amorphous SiO2 with 1.4 free OH groups per nm², recoil ejection of H from the surface, outermost H coordinated to 1 O of the surface, kicked straight out along the normal, lateral cell area 1.45 nm², 0 K | r²SCAN (remark: a learned potential made the glass) | pre-recoil H–O bond distance between the kicked species and the surface 0.96 Å | q_Bader of the kicked H (before the kick) 0.65 e | mean Bader charge ⟨q_O⟩ of its bonding partners before the recoil -1.44 e